Computed values

1. cubic lead selenide (100)/silica(001) (I-42d) heterostructure: r2SCAN+rVV10 with HSE06 band edges barrier height for holes going from PbSe to SiO2 4.39 eV, barrier height for electrons going from SiO2 to PbSe -3.12 eV
2. cubic strontium oxide (100)/hexagonal gallium(II) sulfide (0001) heterostructure: r2SCAN+rVV10 with HSE06 band edges barrier height for holes going from SrO to GaS 0.874 eV, barrier height for electrons going from GaS to SrO 3.37 eV
3. P3121 AlPO4(10-10) on P3121 GaPO4(10-10), fit 2: r2SCAN+rVV10 with HSE06 band edges barrier height for holes going from AlPO4 to GaPO4 -0.327 eV, barrier height for electrons going from GaPO4 to AlPO4 0.800 eV
4. fluorite calcium fluoride (111)/monoclinic ScAl3N4(010) [wurtzite (11-20)] heterostructure: r2SCAN+rVV10 with HSE06 band edges barrier height for holes going from CaF2 to ScAl3N4 -4.38 eV, barrier height for electrons going from ScAl3N4 to CaF2 0.0737 eV
5. hexagonal aluminum nitride (10-10)/rhombohedral LaCuO2(01-12) heterostructure: r2SCAN+rVV10 with HSE06 band edges barrier height for holes going from AlN to LaCuO2 -0.360 eV, barrier height for electrons going from LaCuO2 to AlN 1.47 eV
6. orthorhombic zinc germanium nitride (100)/wurtz-stannite Cu2HgSiS4(110) heterostructure: r2SCAN+rVV10 with HSE06 band edges barrier height for holes going from ZnGeN2 to Cu2HgSiS4 -1.22 eV, barrier height for electrons going from Cu2HgSiS4 to ZnGeN2 0.407 eV
7. rock-salt lithium fluoride (100)/tetragonal KAgO(110) heterostructure: r2SCAN+rVV10 with HSE06 band edges barrier height for holes going from LiF to KAgO -4.42 eV, barrier height for electrons going from KAgO to LiF 4.47 eV
8. Pnma Li3PO4(110) on Pna21 ZnSiN2(120), fit 3: r2SCAN+rVV10 with HSE06 band edges barrier height for holes going from Li3PO4 to ZnSiN2 -2.71 eV, barrier height for electrons going from ZnSiN2 to Li3PO4 0.377 eV
9. Fm-3m LiF(100) on Pm-3m KMgF3(100): r2SCAN+rVV10 with HSE06 band edges barrier height for holes going from LiF to KMgF3 0.0416 eV, barrier height for electrons going from KMgF3 to LiF 2.09 eV
10. cubic gallium arsenide (110)/tetragonal tin monoxide (001) heterostructure: r2SCAN+rVV10 with HSE06 band edges barrier height for holes going from GaAs to SnO -0.0468 eV, barrier height for electrons going from SnO to GaAs 1.02 eV
11. cubic scandium oxide (100)/hexagonal cadmium sulfide (11-20) heterostructure: r2SCAN+rVV10 with HSE06 band edges barrier height for holes going from Sc2O3 to CdS -0.890 eV, barrier height for electrons going from CdS to Sc2O3 2.60 eV
12. tetragonal magnesium hydride (100)/hexagonal molybdenum ditelluride (0001) heterostructure: r2SCAN+rVV10 with HSE06 band edges barrier height for holes going from MgH2 to MoTe2 -1.83 eV, barrier height for electrons going from MoTe2 to MgH2 1.84 eV
13. zinc-blende zinc telluride (110)/orthorhombic CsS(101) heterostructure, fit 2: r2SCAN+rVV10 with HSE06 band edges barrier height for holes going from ZnTe to CsS -1.35 eV, barrier height for electrons going from CsS to ZnTe -2.02 eV
14. cubic potassium chloride (100)/cubic cadmium selenide (100) heterostructure: r2SCAN+rVV10 with HSE06 band edges barrier height for holes going from KCl to CdSe -2.49 eV, barrier height for electrons going from CdSe to KCl 2.71 eV
15. hexagonal boron nitride (0001)/trigonal magnesium bromide (0001) heterostructure: r2SCAN+rVV10 with HSE06 band edges barrier height for holes going from BN to MgBr2 1.17 eV, barrier height for electrons going from MgBr2 to BN 1.23 eV
16. F-43m ZnSe(110) on Pnma LaRhO3(001): r2SCAN+rVV10 with HSE06 band edges barrier height for holes going from ZnSe to LaRhO3 -0.207 eV, barrier height for electrons going from LaRhO3 to ZnSe -0.0114 eV